Simulation summary

trigonal Cd3S2Se (11-20) surface (P3m1), film thickness 4.3 Å | rev-vdW-DF2 | ionization energy: 6.07 eV